Simulation summary

Q: What does HSE06 hybrid DFT give for the vacancy–C complex (v(Si)–C(Si)) in 4H-SiC (remark: C_Si–v_Si can rearrange into a lower defect; v_Si can rearrange into a lower defect)?
A: The pair binding energy for EF = Ev + Eg/2 (positive means attraction) is 0.29 eV and the pair binding energy for neutral defects (positive means attraction) is 0.41 eV.

Q: What does r2SCAN meta-GGA give for the H–B complex (Hᵢ–B(Si)) in alpha-quartz SiO₂ (space group P3₂21) (remark: B_Si–H_i(-2) is lower with its parts further apart; the host may rearrange around B_Si–H_i(-2))?
A: The (2-/0) level relative to the valence band maximum is 5.97 eV.

Task: estimate the r2SCAN meta-GGA result for the Sn_Y + Y_Sn antisite pair in YRu₄Sn₆ (space group I4̄2m) (charge: 0).
Answer: energy required to interchange two atoms on nearby lattice sites 2.21 eV

Q: What does HSE06 hybrid DFT give for O vacancy in YTa3O9 (space group P21/m) (site 2e at 0.1 0.25 0.98) (remark: further charges may be stable; By its imaginary polar vibration the perfect crystal would distort at 0 K, and these numbers are for the undistorted form)?
A: The (+/2+) level relative to the valence band maximum is 4.88 eV and the (+/2+) level's depth below the conduction band minimum is 0.01 eV.

Task: estimate the r2SCAN meta-GGA result for the (130) surface of Ca4N2S (space group Cmcm) (ending in CaS over 2 Ca).
Answer: surface formation energy 0.62 J/m2

Task: estimate the r²SCAN+rVV10 result for the (101) surface of Al2SbAs (space group I-42d) (ending in half a plane of Al over Sb, from the bulk band edges).
Answer: VBM depth below vacuum 5.08 eV

Task: estimate the r2SCAN meta-GGA result for a (110)-oriented surface of CaCr₂Al₂₀ (space group Fd3̄m) (top layer CaCrAl₅, then 5 Al).
Answer: workfunction 3.98 eV

Task: estimate the PBE0 result for the Ta–F complex (Ta(Sn)–F(O)) in cassiterite (SnO₂).
Answer: pair binding energy for F(O)• + Ta(Sn)• → (F(O)-Ta(Sn))•• (positive means attraction) -0.37 eV